DFT results

When MoN (No. 62) is calculated with PBEsol on r2SCAN geometries, the formation energy is -0.61 eV per atom. When MoN (phase not stated) is measured, the formation enthalpy is -70 kJ/mol, or -0.363 eV/atom. We ran rev-vdW-DF2 on o-Ni4B3 (remark: not checked against measurements) and found that its formation energy is -0.28 eV per atom. As measured, Ni4B3 (Pnma) has a formation enthalpy of -179.1 kJ/mol (orthorhombic, 298 K).